Computed values

Compound & Space group & Theory & Bulk modulus B [GPa] \\
\hline
AlIn3P3As & Pm & DFT-PBEsol & 68 \\
RbSnInCl6 & P312 & DFT-PBEsol & 13 \\